Simulation summary

formula & system & functional & shortest Fe-C distance to the leaving group in the reactant geometry [Å] & longest Fe-C(leaving ligand) distance in the reactant geometry [Å] & overall Wiberg-Mayer bond order between the leaving ligand and the rest of the complex & Bader fragment charge of the leaving ligand before dissociation [e] & unrelaxed electronic dissociation energy [kJ/mol] \\
\hline
the gas-phase reaction Fe(vtms)(CO)4 → Fe(CO)4 + SiMe3(vinyl) & vtms: vinyltrimethylsilane & PBE0-D3(BJ) & 2.091 & 2.121 & 0.77 & -0.14 & 228 \\
gas-phase reaction Fe(allyl)2 → Fe(allyl) + allyl & - & PBE0-D3(BJ) & 2.005 & 2.049 & 1.17 & -0.44 & 379 \\